polar orthorhombic (Pca21) ZrO$_{2}$ with La on 6.25% of the cation sites and Ta on 6.25% of the cation sites, (001) film, +2% biaxial strain, Zr$_{28}$La$_{2}$Ta$_{2}$O$_{64}$ SQS cell, homogeneous polarization switching with polar and spacer layers interchanged by DFT (LDA) (remark: not checked against measurements) -> energy of the reversed state relative to the start, with the dopants left in place -3.7 meV per formula unit, spontaneous polarization (half the charge switched along c) 47.8 μC/cm²
In-doped polar orthorhombic ZrO$_{2}$ (Pca2₁) with In on 6.25% of cation sites and charge-compensating vacancies on 1.56% of O sites, (111) film, +2% biaxial strain, Zr$_{30}$In$_{2}$O$_{63}$ SQS cell, homogeneous polarization switching via the tetragonal phase by r2SCAN+rVV10 (remark: not checked against measurements) -> energy of the reversed state relative to the start, with the dopants left in place -4.1 meV per formula unit, spontaneous polarization (half the charge switched along c) 44.2 μC/cm², spontaneous polarization (normal to the film) 25.2 μC/cm²
polar orthorhombic (Pca21) Hf0.5Zr0.5O2 with S on 6.25% of the anion sites, stress-free, one quasi-random Hf16Zr16O60S4 cell, uniform polarization reversal through the tetragonal structure by r2SCAN+rVV10 (remark: not checked against measurements; the tetragonal structure is no minimum here, so the path may pass by others) -> energy of the reversed state relative to the start, with the dopants left in place 0.1 meV per formula unit, spontaneous polarization (half the charge switched along c) 65.8 μC/cm²
polar orthorhombic (Pca21) Hf$_{0.5}$Zr$_{0.5}$O$_{2}$ with Si on 3.12% of the cation sites and Ce on 3.12% of the cation sites, σ = 0, one Hf$_{15}$Zr$_{15}$SiCeO$_{64}$ SQS supercell, coherent polarization reversal with polar/spacer layer exchange by r2SCAN+rVV10 (remark: not checked against measurements) -> energy of the reversed state relative to the start, with the dopants left in place 6.7 meV per formula unit, spontaneous polarization (half the charge switched along c) 49.0 μC/cm²
Ba-doped polar orthorhombic Hf$_{0.5}$Zr$_{0.5}$O$_{2}$ (Pca2₁) with Ba on 3.12% of cation sites and charge-compensating vacancies on 1.56% of O sites, (111) film, +1% biaxial strain, Zr$_{16}$Hf$_{15}$BaO$_{63}$ SQS cell, homogeneous polarization switching with polar and spacer layers interchanged by DFT (PBEsol) (remark: not checked against measurements) -> energy of the reversed state relative to the start, with the dopants left in place 21.4 meV per formula unit, spontaneous polarization (half the charge switched along c) 47.8 μC/cm²
polar orthorhombic (Pca21) Hf$_{0.5}$Zr$_{0.5}$O$_{2}$ with Y on 3.12% of the cation sites and P on 3.12% of the cation sites, σ = 0, one Hf$_{15}$Zr$_{15}$YPO$_{64}$ SQS supercell, coherent polarization reversal with polar/spacer layer exchange by DFT (PBEsol) (remark: not checked against measurements) -> energy of the reversed state relative to the start, with the dopants left in place 26.5 meV per formula unit, spontaneous polarization (half the charge switched along c) 48.7 μC/cm²
Sr-doped polar orthorhombic Hf$_{0.5}$Zr$_{0.5}$O$_{2}$ (Pca2₁) with Sr on 3.12% of cation sites and charge-compensating vacancies on 1.56% of O sites, (111) film, +2% biaxial strain, Zr$_{16}$Hf$_{15}$SrO$_{63}$ SQS cell, homogeneous polarization switching with polar and spacer layers interchanged by DFT (PBEsol) (remark: not checked against measurements) -> energy of the reversed state relative to the start, with the dopants left in place 11.2 meV per formula unit, spontaneous polarization (half the charge switched along c) 45.4 μC/cm²
polar orthorhombic (Pca21) HfO2 with La on 3.12% of the cation sites and H on 1.56% of the anion sites, stress-free, one quasi-random Hf31LaO63H cell, uniform polarization reversal with the polar and spacer layers swapping roles by r2SCAN+rVV10 (remark: not checked against measurements) -> energy of the reversed state relative to the start, with the dopants left in place 15.6 meV per formula unit, spontaneous polarization (half the charge switched along c) 52.2 μC/cm²